Calculated properties

Zr5S9Cl2 (C2/m) was studied in r2SCAN+rVV10, where its energy cost of exfoliation per unit area (ΔE_exf) equals 15.8 meV/Å^2.

rhombohedral Ta6C3S (No. 166) was studied in r2SCAN+rVV10, where its energy cost of exfoliation per unit area (ΔE_exf) equals 26.8 meV/Å^2.

triclinic Zn2P2Se6 (No. 2) was studied in r2SCAN+rVV10, where its energy cost of exfoliation per unit area (ΔE_exf) equals 15.7 meV/Å^2.

Within r2SCAN+rVV10, Cu2S (P4212) is found to have an energy cost of exfoliation per unit area (ΔE_exf) of 29.7 meV/Å^2.

rhombohedral CsKO (No. 166) was studied in rev-vdW-DF2, where its energy cost of exfoliation per unit area (ΔE_exf) equals 8.2 meV/Å^2.

hexagonal LiBiPoI2 (No. 186) was studied in optB86b-vdW, where its energy cost of exfoliation per unit area (ΔE_exf) equals 25.9 meV/Å^2.

Within r2SCAN+D4, monoclinic SbAsO3 (No. 14) (orbitals: As O Sb) is found to have an energy cost of exfoliation per unit area (ΔE_exf) of 15.5 meV/Å^2, an As s contribution to the monolayer valence band maximum of 9 %, an As p-orbital character of the VBM in the freestanding monolayer of 16 %, an O s contribution to the monolayer valence band maximum of 0.0 %, an O p-orbital character of the VBM in the freestanding monolayer of 51 % and a Sb s contribution to the monolayer valence band maximum of 8 %.

Within rev-vdW-DF2, rhombohedral SbSeI (No. 166) is found to have an energy cost of exfoliation per unit area (ΔE_exf) of 15.9 meV/Å^2.

monoclinic NbReO4Br4 (No. 5) was studied in r2SCAN+rVV10, where its energy cost of exfoliation per unit area (ΔE_exf) equals 14.3 meV/Å^2 and its depth of the freestanding layer's conduction band minimum below the vacuum level equals 6.18 eV.

Within r2SCAN+rVV10, RhTeCl (P-3m1) is found to have an energy cost of exfoliation per unit area (ΔE_exf) of 17.7 meV/Å^2.

rhombohedral Ca2PoCl2 (No. 166) was studied in rev-vdW-DF2, where its energy cost of exfoliation per unit area (ΔE_exf) equals 10.0 meV/Å^2.

Within r2SCAN+rVV10, HfZr2O5Te (Pmmn) is found to have an energy cost of exfoliation per unit area (ΔE_exf) of 23.6 meV/Å^2.